{"compound": "HfSn3O8", "space_group": "I-42m", "system": "at 7.5 GPa", "method": "optB88-vdW", "hole conductivity effective mass (directional harmonic mean) [mₑ]": 1.603}
{"compound": "tetragonal Zn4PtSeTe4", "space_group": "P4mm, no. 99", "method": "PET-MAD-S 1.6 (machine-learned potential)", "lowest zone-center optical phonon frequency (negative if imaginary) [cm^-1]": -53.10}
{"compound": "CaSrTi2O6", "space_group": "Amm2", "method": "DFT (PBEsol)", "atomic volume [Å3/atom]": 12}
{"compound": "trigonal Cu2GaScO4", "space_group": "P-3m1, no. 164", "system": "on the lattice of Cu2GaAlO4", "method": "HSE06 hybrid DFT", "calculated energy band gap [eV]": 3.1}
{"compound": "orthorhombic TiW2HfSi4", "space_group": "Pmm2, no. 25", "system": "-1.2% biaxial strain in the (001) plane", "method": "DFT-LDA", "mean density of states in a window of roughly ±0.2 eV centred on E_F [states/eV per atom]": 0.445, "strain energy per atom [meV per atom]": 4.712, "⟨σ_∥⟩ (tension positive) [GPa]": -3.836}
{"compound": "SnGeSi4", "space_group": "Cm", "method": "MACE-MPA-0 (machine-learned potential)", "bulk modulus B [GPa]": 59}
{"compound": "Ge5SSe4", "space_group": "R-3m", "method": "PET-OMat-S (machine-learned potential)", "formation enthalpy [eV atom⁻¹]": -0.2}
{"compound": "orthorhombic HfVTi2O8", "space_group": "Cmm2, no. 35", "system": "-1% biaxial strain in the (100) plane", "method": "DFT (PBEsol)", "lattice parameter a [Å]": 6.556, "cell length b [Å]": 6.527, "lattice parameter c [Å]": 5.951, "crystal density [g/cm³]": 5.910, "average nearest-neighbor distance [Å]": 1.938, "shortest bond length from Hf to its first coordination sphere [Å]": 2.052}
{"compound": "monoclinic IrPtGeSi", "space_group": "Pm, no. 6", "system": "-1.5% biaxial strain in the (001) plane", "method": "DFT (PBE)", "atomic volume [Å3/atom]": 15}
{"compound": "monoclinic V7FeAg4O16", "space_group": "Pm, no. 6", "method": "PBE+U", "largest single-site spin moment (m_max) [μ_B]": 4.270}
{"compound": "tetragonal MgF2", "system": "+0.5% biaxial strain in the (001) plane", "method": "DFT (PBEsol)", "static ε_r": 5, "experimental value": "unstrained MgF2 (P42/mnm): static permittivity = 5.5"}
{"compound": "rhombohedral Li2HfWO6", "space_group": "R3, no. 146", "method": "HSE06@PBE", "calculated energy band gap [eV]": 4.9}